DFT results

Formula & System & Functional & Remark & Result \\
\hline
first transition state in the aqueous cleavage of the Ga-O bond of Ga(OH)2(H2O)-OSn(OH)3 (a cluster model of an oxide of In, Ga, Zn or Sn, such as IGZO or ITO) by HCl & 3 further explicit waters, etchant at 1 mol/L, its parts already together, a path on which the metal first binds the new group; at this point: Ga-Cl forms and H transfer & B3LYP-D4/C-PCM & - & length of the Ga–O bond to the leaving group 1.925 Å; imaginary frequency magnitude 670 1/cm; incipient Ga–Cl bond length 3.437 Å; ∠(incoming group···central atom–leaving group) 62 ° \\
second intermediate in the aqueous cleavage of the Ga-O bond of [Ga(OH)3-OSi(OH)3]⁻ (a cluster model of a silicate of Ga) by H3PO4 & 3 further explicit waters, etchant at 1 mol/L, a path on which the metal first binds the new group; at this point: with the bond whole and a new group other than water on the metal & B3LYP-D4/C-PCM & - & length of the Ga–O bond to the leaving group 2.155 Å \\
the second transition state in the aqueous cleavage of the Ga-O bond of Ga(OH)2(H2O)-OIn(OH)2(H2O) (a cluster model of an oxide of In, Ga, Zn or Sn, such as IGZO or ITO) by oxalic acid & 3 further explicit waters, etchant at 1 mol/L, a path on which the metal first binds the new group; at this point: 2 H transfers & B3LYP-D4/C-PCM & - & length of the Ga–O bond to the leaving group 2.072 Å; imaginary frequency magnitude 735 1/cm \\
second transition state in the aqueous cleavage of the Ga-O bond of [Ga(OH)3-OSi(OH)3]⁻ (a cluster model of a silicate of Ga) by F⁻ & 3 further explicit waters, etchant at 1 mol/L, a path on which the metal first binds the new group; at this point: Ga-O breaks & B3LYP-D4/C-PCM & continuum solvation is poor at so high a charge & length of the Ga–O bond to the leaving group 2.794 Å; imaginary frequency magnitude 80 1/cm \\
second saddle point along the reaction path for Ga–O bond rupture by HCl in water-solvated GaF2(H2O)-OGa(OH)2(H2O) (cluster model for Ga2O3) & 3 further explicit waters, etchant at 1 mol/L, its parts already together, a path on which the metal first binds the new group; at this point: Ga-O breaks & B3LYP-D4/C-PCM & - & length of the Ga–O bond to the leaving group 2.654 Å; imaginary frequency magnitude 115 1/cm \\
gaseous [Ga(OH)]2 & - & PBE0-D3(BJ) & - & interatomic distance between the central gallium atom and the oxygen atom of the ligand 2.016 Å; IAO net atomic charge on the central gallium atom 0.41 e; q(Ga) of the central atom from Bader analysis 0.72 e; d(M···M), M = central atom 3.232 Å \\
the second transition state in the aqueous cleavage of the Ga-O bond of Ga(OH)2(H2O)-OGa(OH)2(H2O) (a cluster model of Ga2O3) by H3PO4 & 3 further explicit waters, etchant at 1 mol/L, a path on which the metal first binds the new group; at this point: Ga-O breaks & B3LYP-D4/C-PCM & - & length of the Ga–O bond to the leaving group 3.084 Å; imaginary frequency magnitude 44 1/cm \\
gaseous GaOI & name: iodooxogallium & ωB97X-D3(BJ) & - & internuclear separation R(Ga–O) 1.643 Å; internuclear separation R(Ga–I) 2.393 Å; I-Ga-O bond angle 180 ° \\